Q: What does RPBE+D3 give for ordered CdZnSi0.5Ge0.5S4 (C2/m)?
A: The energy of mixing from CdZnGeS4 and CdZnSiS4 in the Imma structure is 0.497 meV/atom.